Calculations on an O vacancy with added H and Cl near the interface of SiO2 on Si(001) (model 2) (0.8 Å into the Si from interface 1) with r2SCAN meta-GGA (remark: one site in one model; not checked against measurements) yield a ΔE_pass vs. H2 and Cl2 molecules, Fermi level at the Si midgap (exothermic < 0) of -1.23 eV and a passivation reaction energy (negative if exothermic) from HCl (Fermi level at mid-gap of Si) of -0.26 eV. With DD-PBE0 on HSE06 geometries, we obtain for Zr on C's site in C (space group Fd-3m) (charge -1, spin 1/2, about D2d symmetry, nucleus: C with 4 C at 1.54 to 1.55 Å, 4.37 Å from the atom with the most spin, mean of 8 alike) an isotropic HFCC for ¹³C of 7.53 MHz, a ¹³C anisotropic hyperfine parameter b (A∥ = a + 2b) of 0.40 MHz and a ∫(ρ↑ − ρ↓) dV over the atom's Voronoi cell of 0.004 electrons. With HSE06 hybrid DFT, we obtain for a-HfO2/a-SiO2 interface with a nearby oxygen vacancy (0.8 Å deep in a-SiO2, measured from interface 1) (remark: one site in one model; a metastable level; a lower state of another sort isn't counted; this method missed its lab check) a Fermi level above the amorphous HfO2 VBM at which charge states -1 and -2 have equal formation energy of 4.49 eV. With RPBE on r2SCAN geometries, we obtain for the recoil ejection of H3O from the surface of amorphous HfO2 with 6.7 OH per nm², then modified (added HCl: 6.7 per nm²) (outward-normal kick to the whole H3O, not covalently bound, O 0.41 Å below the topmost atom, 1.19 nm² surface cell at 0 K) (remark: not checked against measurements; it's an ion on the surface but leaves neutral, so this includes moving an electron; a learned potential made the glass) a frozen-geometry removal energy E_rem of neutral H3O of 5.84 eV. Calculations on monolayer GaInTe3 in the α-In2Se3 structure with atomic sequence Te–Ga–Te–In–Te from bottom to top (E(AbCaB) − E(polar, fourfold metal below), AbCaB with sixfold metals and centred middle anion on its own relaxed lattice) with DFT-LDA (remark: not checked against measurements; the gap closes away from the polar form, so it's sensitive to the k-mesh) yield an E − E_polar of 202.33 meV per 5-atom cell. With rev-vdW-DF2, we obtain for CCHCHCHCHC adsorbed on the Ir (100) facet a d(C_ads–Ir_surf), shortest of 2.09 Å and a maximum C–C bond distance in the adsorbate of 1.51 Å. With PBEsol ΔSCF on r2SCAN+rVV10 geometries, we obtain for a Si atom (bonded to 3 O and C) of intact adsorbed SiPh(OMe)3 on amorphous Al2O3 with 7.2 OH per nm² (coverage 0.45 per nm²) (remark: not checked against measurements; one small patch, and a learned potential made the glass; the surface is metastable, as it has a lower form) a Si 2p3/2 core-level shift vs. Si bonded to 3 O and C in gas-phase SiPh(OMe)3 of 0.64 eV. Calculations on the reaction Co(CH2CHCH2)(CO)3* → Co(CH2CHCH)(CO)3* + H* on Co/Si-terminated CoSi(100) precovered with 5.1 I per nm² (1.56 nm² cell) with r2SCAN+rVV10//rev-vdW-DF2 (remark: the same calculation in rev-vdW-DF2 missed its lab check on clean surfaces' barriers; the slab's lower magnetic state isn't used) yield an intrinsic activation energy of the surface step, from the adsorbed reactant of 1.73 eV and an energy of the activated complex relative to the reactant in the gas phase of 1.28 eV. With RPBE ΔSCF on r2SCAN+rVV10 geometries, we obtain for a surface Ta atom (bonded to 5 N, and to C of the adsorbate; 0.5 Å below the adsorbate-free surface's top heavy atom; one of 2 alike) beside intact adsorbed C2H4 on bare cubic TaN(100), distorted (coverage 0.65 per nm²) (remark: its lab check passed, but had no case like this; the thin slab distorts; the surface is metastable, as it has a lower form; the slab is probably too thin, so it may be 0.4 eV off) a XPS chemical shift of Ta 4f7/2 from the substrate component of -0.42 eV. With RPBE on r2SCAN geometries, we obtain for interstitial Sb in TiAlN2 (space group I41/amd) (an ordered alloy) (remark: not checked against measurements; it pushes an atom of N off its site) a heat of solution of Sb from bulk antimony of 13.33 eV. Calculations on a surface Ge atom (bonded to 2 Si and Ge, and to Ti of the adsorbate; 0.3 Å below the adsorbate-free surface's top heavy atom; one of 2 alike) beside reacted TiCl4 (split into Cl3Ti (on Ge and Si) and Cl (on Si)) on adsorbate-free (100) surface of Si0.5Ge0.5 with p(2×2)-ordered tilted dimers (surface coverage 0.82 nm⁻²) with r2SCAN ΔSCF on r2SCAN+rVV10 geometries (remark: its lab check passed, but had no case like this; one random arrangement of the alloy; a 3p hole stands in for the 3d one; other products may be lower) yield an EB(Ge 3d5/2) (adsorbate-free surface E_vac = 0, calibrated to one experimental line) of 33.69 eV, a XPS chemical shift of Ge 3d5/2 from the substrate component of -0.23 eV, a Ge 3d5/2 BE shift from the substrate line (initial-state part only) of -0.12 eV and a final-state relaxation term in BE(Ge 3d5/2) − BE(substrate Ge 3d5/2) of -0.11 eV. With r2SCAN meta-GGA, we obtain for Si diffusion in bulk hcp Ru (remark: this method missed its lab check) an activation enthalpy of diffusion, including any defect formation enthalpy of 4.32 eV.